crystal; space group; case; functional; remark; result
α-cristobalite SiO2(101) with 4.9 single silanols per nm²; -; "reaction O-GeH3* + H2O → O-GeH2(OH)* + H2 (co-reactant's ligand exchange; following O-H* + Ge2H6 → O-GeH3* + GeH4; the grafted Ge is bonded to one O of the surface; GeH3 = germyl), 1.63 nm² cell"; HSE06-D3(BJ)//r²SCAN+rVV10 with a ωB97M-V cluster correction; r2SCAN+rVV10 missed its lab check on barriers; "activation energy from the adsorbed state 2.09 eV; transition-state energy relative to the separated reactants 1.41 eV; activation barrier for the reverse reaction, starting from the adsorbed products 2.03 eV"
amorphous InGaZnO4 (cooled at 3 K/ps); -; O atom (neighbours Ga at 1.82 Å (which has 4 O), Zn at 1.90 Å (4 O), Zn at 1.94 Å (4 O)), defect-free, quenched sample 7, 1 eV broadening, energy scale calibrated to ZnO's measured peak; LAK with a full core hole on r²SCAN geometries; "such values missed their lab check; a learned potential made the glass"; "O K-edge onset energy (σ = 0.25 Mb) 532.33 eV; O K-edge XAS centroid (528–548 eV) 538.80 eV; E_peak (O K-edge XAS, peak 1 of 2) 534.0 eV; O K-edge NEXAFS peak energy (2nd peak out of 2) 542.5 eV"
GaN; -; indium on the gallium site neighboring manganese on the gallium site (InGa–MnGa), charge 0, spin 2, about Cs symmetry, nucleus: Ga with 4 N at 1.94 to 1.96 Å, 3.13 Å from the atom with the most spin, mean of 2 alike; DD-PBE0 on HSE06 geometries; the isotropic part lacks core polarization; "⁶⁹Ga isotropic hyperfine coupling 10.6 MHz; axial hyperfine coupling constant b of ⁶⁹Ga (with A∥ = a + 2b) 0.74 MHz"
unsupported (101) nanosheet comprising 6 cationic layers of t-ZrO2 (P42/nmc); -; indexed on a 3.6 × 3.6 × 5.2 Å cell, bare, doped with 1 Ta for Zr and 1 N for O per 45 Å² cell, dopants in the middle layers; one-shot HSE06 on r²SCAN+rVV10 orbitals and geometries; "not checked against measurements; the k-mesh can miss a band edge"; "ionisation energy I measured to the upper of the slab's two vacuum levels 7.81 eV; IE (lower-E_vac face) 7.71 eV; χ (face with higher E_vac) 2.55 eV; depth of the conduction band minimum below the lower of the two surface vacuum levels 2.45 eV; calculated Eg (counting any surface states) 5.27 eV"
Si2N2O; -; recoiling Si atom, sinoite structure, c < b < a, PKA bonded to 3 N and 1 O, 200-atom cell, 0 K, recoil along [-1 0.3 -0.33], 23° from the nearest bond direction, impact parameter 0.6 Å to the O atom 1.5 Å ahead; r²SCAN molecular dynamics; "this method missed its lab check in oxides; from the kinematics of one head-on collision with a free atom"; "kinematic threshold energy Eth of incident H ions for any lasting lattice damage 232 eV; kinematic threshold energy Eth of incident He ions for any lasting lattice damage 71.2 eV; kinematic threshold energy Eth of incident B ions for any lasting lattice damage 38.7 eV; kinematic threshold energy Eth of incident F ions for any lasting lattice damage 32.3 eV; kinematic threshold energy Eth of incident Ar ions for any lasting lattice damage 32.1 eV; kinematic threshold energy Eth of incident As ions for any lasting lattice damage 39.2 eV"
stack of 6 WS2 monolayers in AbA BcB CaC BcB AbA BcB order; -; stacking order: bottom → top, anions: uppercase; HSE06 on r²SCAN+rVV10 geometries; not checked against measurements; "CBM weight on layer 5 from the bottom 100 %; CBM weight on layer 6 from the bottom 0.00 %"
2×2 In adatom structure of clean InN(0001); -; "reaction NH2N(CH3)2(g) → NH2* + N(CH3)2* (dissociative adsorption; NH2 goes to the In rest atom and N(CH3)2 to the In adatom) at an adatom and the nearest rest atom (bare In and bare In), 1.30 nm² surface cell"; r²SCAN+rVV10; "this method missed its lab check on barriers; its electronic state is in doubt"; "transition-state energy relative to the separated reactants -0.77 eV; reverse activation barrier Ea(rev) 2.08 eV"
NbN; P-6m2, No. 187; dissolved Li, chemical potentials bounded by the elemental phases or spontaneous vacancy formation, competing compounds not considered; RPBE on r²SCAN geometries; not checked against measurements; "equilibrium Ea for interstitial diffusion from the ground-state site, Nb-rich 5.45 eV; equilibrium Ea for interstitial diffusion from the ground-state site, N-rich 7.36 eV"
In2O3; Ia-3; bixbyite-type structure, in shear on (011) along [100], other stresses relaxed; r2SCAN; "this method missed its lab check; earlier instabilities weren't tested"; theoretical strength in shear τth (first local maximum of the Cauchy stress) 13.1 GPa
InP; -; tin on the indium site neighboring a vacancy on the phosphorus sublattice (SnIn–VP), charge +1, spin 1/2, about Cs symmetry, nucleus: In with 4 P at 2.55 to 2.58 Å, 4.22 Å from the atom with the most spin, mean of 2 alike; HSE06; this charge is never the stable one; "spin density integrated over the atom's Voronoi cell 0.013 electrons; s-orbital spin population in the atom's PAW sphere 0.004 electrons; atomic p spin population ρp (PAW sphere) 0.008 electrons; d-projected spin magnetization within the atom's PAW sphere 0.002 electrons"
SiO2 on the polar faces of GaN; -; "O atom (bonded to 1 Si at 1.60 Å and 1 Ga at 1.80 Å with an angle of 119°; 5.8 Å from the defect's centre; 1.1 Å into the amorphous SiO2 from the interface at the Ga face (0001) of GaN) at an O vacancy with added H (charge +1; 0.9 Å into the amorphous SiO2 from the interface at the Ga face (0001) of GaN) in a stack"; PBEsol ΔSCF on HSE06 geometries; "atoms' shifts narrowly missed their lab check; one small model of the interface"; "O 1s core-level shift relative to the same atom in the defect-free structure 0.26 eV; initial-state O 1s binding energy shift relative to the same atom in the defect-free structure 0.28 eV; ΔEB^final(O 1s), screening term only, vs. the same atom without the defect -0.02 eV"
Bi/Ru(0001) (single adatom, 1 ML H in fcc hollows); -; -; r²SCAN+rVV10; -; "shortest distance to an Ru atom at the most stable adsorption site 2.71 Å; vertical distance above the outermost atom of the clean surface, at the minimum-energy site 1.26 Å; Bader charge in the ground-state adsorption site 0.43 e; magnitude of the adatom's Hirshfeld magnetic moment (spin only) at the lowest-energy site 0.00 μB"